Task: estimate the DD-PBE0 on HSE06 geometries result for N_O in ZnO (charge +1, spin 1, about C1 symmetry, nucleus: Zn with 3 O at 1.92 Å and 1 N at 2.19 Å, 2.19 Å from the atom with the most spin, mean of 2 alike) (remark: this charge is never the stable one; the isotropic part lacks core polarization).
Answer: isotropic ⁶⁷Zn hyperfine coupling a -24.8 MHz and axial ⁶⁷Zn hyperfine coupling b (A∥ = a + 2b) 4.32 MHz